Calculated properties

PBE0-D3(BJ)//ωB97X-D3(BJ) gives the gas-phase dissociative electron attachment e⁻ + CrO2(OH)(OtBu) → CrO2(OtBu) + OH⁻ (remark: not checked against measurements; the double hybrid and the other functionals disagree) a thermochemical threshold at 0 K of 1.71 eV.

ωB97M-V//ωB97X-D3(BJ) predicts that the gas-phase dissociative electron attachment e⁻ + LaCl2(NEt2) → LaCl(NEt2) + Cl⁻ (remark: not checked against measurements) has a thermochemical threshold at 0 K of 1.85 eV.